First-principles data

Task: estimate the PET-OMAD-S (machine-learned potential) result for W3CAs (space group Cmcm) (remark: doubtful: the cell is unstable against strain in DFT).
Answer: shear modulus (Hill average) 39.79 GPa, Young's modulus (Hill average) 113.1 GPa, Poisson's ratio (Hill average) 0.421, longitudinal speed of sound in a polycrystal 4.322 km/s, transverse speed of sound in a polycrystal 1.592 km/s and elastic Debye temperature 225.9 K